First-principles data

Formula; Symmetry; Case; Functional; Remark; Surface energy γ [J/m2]
(010)-oriented S3SeTeZn5 surface; Imm2, no. 44; 5.9 Å film; PBEsol; -; 0.46
(010)-oriented CGe3Si3Sn surface; Cm, no. 8; 7.6 Å film; PBE; -; 0.73
(001)-oriented As2CuO8Zn2 surface; P-1, no. 2; 18.8 Å film; r²SCAN+D3(BJ); doubtful: it includes the strain energy of another functional's geometry; 0.54
(11-20)-oriented GaInPSb surface; R3m, no. 160; 8.4 Å film; PBEsol; -; 0.32
(110)-oriented lead metastannate surface; Cmcm, no. 63; 12.4 Å film; r²SCAN; -; 0.91
(010)-oriented HfN2Ti3 surface; Amm2, no. 38; 7.0 Å film; PBEsol; -; 2.42
(10-11)-oriented InO3Sc surface; R-3, no. 148; 13.2 Å film; PBEsol; doubtful: it includes the strain energy of another functional's geometry; 1.70
(11-20)-oriented GaInN2 surface; R-3m, no. 166; 4.8 Å film; PBE; -; 1.53